| formula | symmetry | case | theory | conduction band minimum below the vacuum level [eV] |
|---|---|---|---|---|
| TiP2O6F2 | P-3 | sheet, 1 layer | LDA+U | 4.86 |